Simulation summary

With HSE06, we obtain for an O vacancy near the interface of Hf0.5Zr0.5O2/SiO2 on Si(001) (0.6 Å into the amorphous SiO2 from interface 2, the first interface of SiO2 with Hf0.5Zr0.5O2, at a site bonded to 2 Si) (remark: one site in one model; the carrier is trapped on other atoms nearby; this method missed its lab check) an isotropic 91Zr hyperfine parameter at the most spin-polarized atom in charge state +1 of -27.1 MHz.